DFT results

r²SCAN+rVV10 run on ZrO2 in the tetragonal P42/nmc structure with Zn replacing 3.12% of the cations, charge-balanced by vacancies on 1.56% of the O sites, epitaxially strained to the (001) plane of the polar phase at -2% biaxial strain, in its own lowest-energy orientation, single Zr31ZnO63 SQS finished: average Born effective charge of Zn = 2.36 e, average Born effective charge of Zr = 5.42 e, average Born effective charge of O = -2.70 e
r²SCAN+rVV10 run on wurtzite Al0.75Sc0.25N with Zn on 4.17% of the cation sites and Zr on 4.17% of the cation sites, stress-free, one quasi-random Al32Sc12Zr2Zn2N48 cell finished: mean in-plane Born effective charge of Zn (plane normal to c) = 1.82 e, mean c-axis Born effective charge of Zn = 1.87 e, mean in-plane Born effective charge of N (plane normal to c) = -2.75 e, mean c-axis Born effective charge of N = -2.92 e
r²SCAN+rVV10 run on Mg-doped wurtzite ZnO with Mg on 50% of cation sites, (0001)-oriented film at 0% biaxial strain, single Zn24Mg24O48 special quasirandom structure finished: mean in-plane Born effective charge of Zn (plane normal to c) = 1.98 e, mean c-axis Born effective charge of Zn = 2.02 e, mean in-plane Born effective charge of Mg (plane normal to c) = 1.87 e, mean c-axis Born effective charge of Mg = 1.95 e, mean in-plane Born effective charge of O (plane normal to c) = -1.92 e, mean c-axis Born effective charge of O = -1.99 e
r²SCAN+rVV10 run on Mg-doped wurtzite ZnO with Mg on 4.17% of cation sites, 0 GPa, Zn46Mg2O48 quasirandom supercell, single configuration finished: mean in-plane Born effective charge of Zn (plane normal to c) = 2.08 e, mean c-axis Born effective charge of Zn = 2.13 e, mean in-plane Born effective charge of Mg (plane normal to c) = 1.91 e, mean c-axis Born effective charge of Mg = 2.00 e, mean in-plane Born effective charge of O (plane normal to c) = -2.07 e, mean c-axis Born effective charge of O = -2.12 e
r²SCAN+rVV10 run on Ca-doped wurtzite ZnO with Ca on 4.17% of cation sites, 0 GPa, Zn46Ca2O48 quasirandom supercell, single configuration finished: mean in-plane Born effective charge of Zn (plane normal to c) = 2.08 e, mean c-axis Born effective charge of Zn = 2.12 e, mean in-plane Born effective charge of Ca (plane normal to c) = 2.28 e, mean c-axis Born effective charge of Ca = 2.37 e, mean in-plane Born effective charge of O (plane normal to c) = -2.09 e, mean c-axis Born effective charge of O = -2.13 e
r²SCAN+rVV10 run on wurtzite ZnO alloyed with Na and In at 4.17% and 4.17% of the cation sites, respectively, 0 GPa, Zn44Na2In2O48 quasirandom supercell, single configuration finished: mean in-plane Born effective charge of Zn (plane normal to c) = 2.09 e, mean c-axis Born effective charge of Zn = 2.13 e, mean in-plane Born effective charge of Na (plane normal to c) = 1.01 e, mean c-axis Born effective charge of Na = 1.05 e, mean in-plane Born effective charge of In (plane normal to c) = 2.90 e, mean c-axis Born effective charge of In = 3.01 e
r²SCAN+rVV10 run on w-Zn0.67Mg0.33O with 12.5% La and 6.25% compensating vacancies on the cation sublattice, 0 GPa, Zn23Mg16La6O48 quasirandom supercell, single configuration finished: mean in-plane Born effective charge of Zn (plane normal to c) = 2.00 e, mean c-axis Born effective charge of Zn = 2.03 e, mean in-plane Born effective charge of Mg (plane normal to c) = 1.92 e, mean c-axis Born effective charge of Mg = 2.04 e, mean in-plane Born effective charge of La (plane normal to c) = 3.89 e, mean c-axis Born effective charge of La = 3.86 e
r²SCAN+rVV10 run on hexagonal wurtzite ZnO having Na on 4.17% of its cation sites and compensating vacancies on 2.08% of its O sites, 0 GPa, Zn46Na2O47 quasirandom supercell, single configuration finished: mean in-plane Born effective charge of Zn (plane normal to c) = 2.07 e, mean c-axis Born effective charge of Zn = 2.10 e, mean in-plane Born effective charge of Na (plane normal to c) = 1.04 e, mean c-axis Born effective charge of Na = 1.10 e, mean in-plane Born effective charge of O (plane normal to c) = -2.07 e, mean c-axis Born effective charge of O = -2.10 e
r²SCAN+rVV10 run on hexagonal wurtzite Zn0.67Mg0.33O having Li on 8.33% of its cation sites and compensating vacancies on 4.17% of its O sites, 0 GPa, Zn28Mg16Li4O46 quasirandom supercell, single configuration finished: mean in-plane Born effective charge of Zn (plane normal to c) = 1.96 e, mean c-axis Born effective charge of Zn = 2.03 e, mean in-plane Born effective charge of Mg (plane normal to c) = 1.87 e, mean c-axis Born effective charge of Mg = 1.91 e, mean in-plane Born effective charge of Li (plane normal to c) = 0.99 e, mean c-axis Born effective charge of Li = 1.03 e
r²SCAN+rVV10 run on wurtzite Al0.75Sc0.25N alloyed with Zn and Hf at 4.17% and 4.17% of the cation sites, respectively, 0 GPa, Al32Sc12Hf2Zn2N48 quasirandom supercell, single configuration finished: mean in-plane Born effective charge of Zn (plane normal to c) = 1.82 e, mean c-axis Born effective charge of Zn = 1.87 e, mean in-plane Born effective charge of N (plane normal to c) = -2.73 e, mean c-axis Born effective charge of N = -2.91 e
r²SCAN+rVV10 run on w-Zn0.67Mg0.33O with 4.17% Sc and 2.08% compensating vacancies on the cation sublattice, 0 GPa, Zn29Mg16Sc2O48 quasirandom supercell, single configuration finished: mean in-plane Born effective charge of Zn (plane normal to c) = 2.01 e, mean c-axis Born effective charge of Zn = 2.05 e, mean in-plane Born effective charge of Mg (plane normal to c) = 1.89 e, mean c-axis Born effective charge of Mg = 1.98 e, mean in-plane Born effective charge of Sc (plane normal to c) = 3.13 e, mean c-axis Born effective charge of Sc = 3.50 e
r²SCAN+rVV10 run on Ca-doped wurtzite ZnO with Ca on 8.33% of cation sites, (0001)-oriented film at -3% biaxial strain, single Zn44Ca4O48 special quasirandom structure finished: mean in-plane Born effective charge of Zn (plane normal to c) = 2.03 e, mean c-axis Born effective charge of Zn = 2.15 e, mean in-plane Born effective charge of Ca (plane normal to c) = 2.32 e, mean c-axis Born effective charge of Ca = 2.33 e, mean in-plane Born effective charge of O (plane normal to c) = -2.05 e, mean c-axis Born effective charge of O = -2.17 e